compound	symmetry	method	energy of mixing ΔE_mix (reference states: SrSnF6 and SrGeF6, both in space group P312) [meV/atom]
Sr3SnGe2F18	R32	GGA-PBEsol	-5.819